compound & system & functional & remark & E$_{B}$(C 1s) (adsorbate-free surface E$_{vac}$ = 0, calibrated to one experimental line) [eV] \\
\hline
low-cristobalite SiO$_{2}$ (101) facet terminated by single silanols at 4.9/nm² & C atom (in C7H17HfN2O2; bonded to 3 H and N; one of 2 alike) of the adsorbed product of the step O-Hf(NEtMe)3* + HCOOH → O-Hf(NEtMe)2(O2CH)* + HNEtMe (earlier: Hf(NEtMe)4 binds at O-H and loses NEtMe as HNEtMe), θ = 0.61 nm⁻² & PBEsol ΔSCF on r²SCAN+rVV10 geometries & its lab check passed, but had no case like this; the product may have lower forms & 290.74 \\